Calculated properties

With LDA, we obtain for the point defect Si_As in AsBa4ClSe2 (P2/m) (substitution level 1/4) (remark: doubtful: the moment doesn't fit the electron count, so bands are partly filled on this k-mesh) a theoretical ε(lowest unoccupied) − ε(highest occupied) of 0.000 eV. With LDA, we obtain for the (0001) face of Ag3Te (P63/mmc) (7.1 Å thick film) a density of states within about 0.2 eV of the Fermi energy of 0.337 states/eV per atom. Calculations on the point defect Ti_Sn in O4SnSr2 (Cmce) (substitution level 1/4) with PET-OMat-S (machine-learned potential) yield a substitution energy of -4.46 eV. Calculations on Se substituting for In in wurtzite InN (P63mc) (1 in 24) with vdW-DF-cx (remark: doubtful: it includes the strain energy of another functional's geometry) yield a substitution energy of 3.72 eV.